First-principles data

Crystal & Space group & Method & V/N [A^3/atom] \\
\hline
cubic F6LiNa2Sc & Fm-3m & DFT (PBEsol) & 12.4 \\